| Crystal | Symmetry | Functional | Result |
|---|---|---|---|
| Ca3Ni4Cu2 | C2/m | r2SCAN | electrons per atom (filled shells, Ni 3d) 9.1; band centre from the Fermi level (filled shells, Ni 3d) -1.54 eV; electrons per atom (filled shells, Cu 3d) 9.8; band centre from the Fermi level (filled shells, Cu 3d) -3.06 eV |
| C13H13N3OS | P2_1 | r2SCAN+rVV10 | electrons per atom (filled shells, N 2p) 3.3; band centre from the valence band top (filled shells, N 2p) -5.76 eV; electrons per atom (filled shells, S 3p) 4.4; band centre from the valence band top (filled shells, S 3p) -1.51 eV |
| NaTi2N3 | Cmcm | r2SCAN | electrons per atom (filled shells, Ti 3d) 2.2; band centre from the valence band top (filled shells, Ti 3d) -3.05 eV; electrons per atom (filled shells, N 2p) 4.2; band centre from the valence band top (filled shells, N 2p) -2.72 eV |
| La4RhIrSe2 | P2/m | r2SCAN+rVV10 | electrons per atom (filled shells, La 5d) 1.9; band centre from the Fermi level (filled shells, La 5d) -2.80 eV; electrons per atom (filled shells, La 4f) 0.2; band centre from the Fermi level (filled shells, La 4f) -2.27 eV; electrons per atom (filled shells, Rh 4d) 8.4; band centre from the Fermi level (filled shells, Rh 4d) -2.35 eV |
| Y6Fe2In | Immm | r2SCAN | electrons per atom (filled shells, Y 4d) 2.1; band centre from the Fermi level (filled shells, Y 4d) -1.34 eV; electrons per atom (filled shells, Fe 3d) 6.8; band centre from the Fermi level (filled shells, Fe 3d) -2.27 eV; electrons per atom (filled shells, In 5s) 1.2; band centre from the Fermi level (filled shells, In 5s) -5.65 eV |
| SrCuCrSe3 | P21/m | r2SCAN | electrons per atom (filled shells, Cu 3d) 9.8; band centre from the valence band top (filled shells, Cu 3d) -2.40 eV; electrons per atom (filled shells, Cr 3d) 4.7; band centre from the valence band top (filled shells, Cr 3d) -2.93 eV; electrons per atom (filled shells, Se 4p) 4.9; band centre from the valence band top (filled shells, Se 4p) -3.53 eV |
| Tl3NpSn2S6 | C2/m | r2SCAN+rVV10 | electrons per atom (filled shells, Sn 5s) 1.7; band centre from the Fermi level (filled shells, Sn 5s) -5.47 eV; electrons per atom (filled shells, Sn 5p) 1.7; electrons per atom (filled shells, S 3p) 4.5; band centre from the Fermi level (filled shells, S 3p) -2.89 eV |
| LaNi6Zn6 | Immm | r2SCAN | electrons per atom (filled shells, Zn 3d) 10; band centre from the Fermi level (filled shells, Zn 3d) -7.44 eV |
| Sr11AlSb9 | Iba2 | r2SCAN+rVV10 | electrons per atom (filled shells, Al 3p) 2.1; electrons per atom (filled shells, Sb 5s) 1.7; band centre from the valence band top (filled shells, Sb 5s) -8.43 eV; electrons per atom (filled shells, Sb 5p) 4.7; band centre from the valence band top (filled shells, Sb 5p) -1.52 eV |
| Ba2AgAu3Sb4 | P-4m2 | r2SCAN+rVV10 | electrons per atom (filled shells, Ba 5p) 6.0; band centre from the Fermi level (filled shells, Ba 5p) -13.89 eV; electrons per atom (filled shells, Ag 4d) 9.9; band centre from the Fermi level (filled shells, Ag 4d) -4.95 eV; electrons per atom (filled shells, Au 5d) 9.7; band centre from the Fermi level (filled shells, Au 5d) -4.94 eV |
| BaLaS2F | P4/nmm | r2SCAN+rVV10 | electrons per atom (filled shells, Ba 5p) 5.9; band centre from the valence band top (filled shells, Ba 5p) -10.65 eV; electrons per atom (filled shells, La 5d) 1.7; band centre from the valence band top (filled shells, La 5d) -2.54 eV; electrons per atom (filled shells, La 4f) 0.2; band centre from the valence band top (filled shells, La 4f) -1.13 eV |
| Ni6AuZn5 | P2/m | r2SCAN | electrons per atom (filled shells, Ni 3d) 9.1; band centre from the Fermi level (filled shells, Ni 3d) -1.58 eV; electrons per atom (filled shells, Au 5d) 9.7; band centre from the Fermi level (filled shells, Au 5d) -5.26 eV; electrons per atom (filled shells, Zn 3d) 10; band centre from the Fermi level (filled shells, Zn 3d) -7.37 eV |